{"formula": "NaLiC2", "sg": "Imm2", "xc": "PET-MAD-S 1.6 (machine-learned potential)", "LiC–NaC mixing energy (Immm endmembers as reference) [meV per atom]": 61.25}